Computed values

Calculations on an In atom (bonded to 5 O; 2.80 Å from the defect) at an O vacancy (charge 0; the missing O was bonded to 3 In and 1 Zn; nearest metals Zn at 1.6 Å, In at 2.1 Å, In at 2.3 Å, In at 2.8 Å and In at 2.9 Å) in amorphous In-Ga-Zn-O (In:Ga:Zn = 5:1:6) with LAK on r²SCAN geometries (remark: such values missed their lab check, which had only other elements; a learned potential made the glass) yield a ¹¹⁵In quadrupole coupling C_Q (eQV_zz/h) of -200 MHz. With HSE06//r²SCAN+rVV10, we obtain for fluorinated cubic bixbyite Y2O3(111) (initial bridging F density 3.1 nm⁻²) at an adsorbed HF coverage of 4.1 nm⁻² (1.94 nm² supercell) (remark: a rebuilt layer, which a real surface needn't reach) a valence-band maximum (VBM) of the upper half-slab on the absolute vacuum scale of -6.21 eV and a conduction band minimum of the slab's upper half relative to vacuum of -1.10 eV. With DD-r²SCAN, we obtain for a vacant As site neighboring an O-on-As substitution (Va(As)–O(As)) in cubic GaAs (N↑ − N↓ equivalent to 1 μB at q = -1 and 0 μB at q = -2, higher-lying local minimum at q = -1) (remark: one charge is never the lowest (negative U); the same atoms are lower as another defect; one vibration describes it poorly; such barriers missed their lab check, and real ones can be far lower) a classical thermal barrier for electron capture from the 1D configuration-coordinate model, starting charge state -1 of 0.06 eV and a Marcus-theory energy barrier to electron capture, initial charge -1 of 0.02 eV. With r²SCAN+rVV10, we obtain for the band of the Hf-N stretch of N bonded to two C and Hf (mixed with the rock of CH3 bonded to N; the higher in wavenumber of 2 such; one mode per cell) at the reacting site after the step Hf(NMe2)4 → Hf(NMe2)3* + NMe2* on (2×2)-O/Ru(0001), 0.25 ML in hcp hollow sites (1.0 nm² surface cell) (remark: such values missed their lab check in r2SCAN+rVV10; the product may have lower forms) a ν̃_harm of 538 1/cm. With r²SCAN ΔSCF on r²SCAN+rVV10 geometries, we obtain for a surface Co atom (bonded to 9 Co, and to N of the adsorbate; 0.1 Å above the adsorbate-free surface's top heavy atom; one of 3 alike) beside the adsorbed product of the step NMe2* → NMe* + CH3* (earlier: NMe2 is adsorbed alone) on pristine cobalt (0001) substrate (θ = 1.19 nm⁻²) (remark: its lab check passed, but had no case like this; its calibration, in a metal, may not carry over; the product may have lower forms; about the mean of a spin-split line) an E_B(Co 2p3/2) (E_F = 0, calibrated to one experimental line) of 778.43 eV. Calculations on an O atom (neighbours Zn at 2.07 Å (which has 4 O), In at 2.12 Å (5 O), In at 2.14 Å (6 O), In at 2.15 Å (5 O)) in amorphous indium-zinc oxide (2:1 In:Zn) (quenched sample no. 4, free of defects, convolved with a 1 eV broadening function, energies calibrated on the observed peak of ZnO) with r²SCAN with a full core hole (remark: not checked against measurements; a learned potential made the glass) yield a maximum cross-section σ_max of the 1st of 2 O K-edge absorption peaks of 0.87 Mb and an oxygen K-edge photoabsorption cross section at peak 2 of 2 of 0.87 Mb. Calculations on interstitial H near the interface of nitrided SiO2 on Si(110) (9.4 Å on the Si side of interface 1, coordinated by 2 Si at charge +1 and by 1 Si at charge -1) with HISS (remark: one site in one model; a metastable level in HSE06; its depth differs with its charge; the same calculation in HSE06 missed its lab check) yield a thermodynamic charge-state transition energy (0/-1) from the top of the silicon valence band of 0.98 eV. Calculations on an interstitial F atom (F(i)) in HfZrO4 (space group P-1) (ordered alloy) with r2SCAN meta-GGA (remark: the guest may have taken a host atom's site) yield a closest fluorine–hafnium distance, charge state +3 of 2.15 Å. Calculations on the reaction NH3* → NH2* + H* on Ir(111) precovered with 1.9 hfac per nm² (1.61 nm² cell, hfac: hexafluoroacetylacetonate) with rev-vdW-DF2 (remark: this method missed its lab check on clean surfaces' barriers; any barrier to entering the layer is left out) yield an energy of the activated complex relative to the reactant in the gas phase of 0.09 eV. Calculations on an individual Nb atom on the (211) surface of Mo with r²SCAN+rVV10 (remark: the slab's magnetism may be an artefact) yield a nearest Mo neighbor distance at the minimum-energy binding site of 2.49 Å, a height h at the preferred adsorption site, above the top atom of the clean surface of 1.19 Å, a Bader charge at the lowest-energy site of 0.29 e and a size of the adatom's Hirshfeld spin moment at its lowest-energy binding site of 0.01 Bohr magnetons. Calculations on a C atom (bonded to O and Co; one of 5 alike) of intact adsorbed dicobalt hexacarbonyl tert-butylacetylene on bare monoclinic ZrO2(-111) (coverage 0.75 per nm²) with r²SCAN+rVV10 (remark: at best metastable, as a reacted form is lower) yield a d_C-O of 1.14 Å, a d_C-Co of 1.76 Å and a vertical position with respect to the top non-H surface atom prior to adsorption of 4.2 Å. With rev-vdW-DF2, we obtain for an ordered monolayer of the thiol C6H6S (R-SH → RS* + H*, R = phenyl, H* on a surface anion) on clean h-La2O3(0001) surface (4.99 molecules per square nanometre, with 2 in the computational cell) (remark: this kind of calculation missed its lab check; includes a rearrangement of the surface) a height of the monolayer's topmost atom above that of the uncoated surface, excluding hydrogen atoms of 5.6 Å.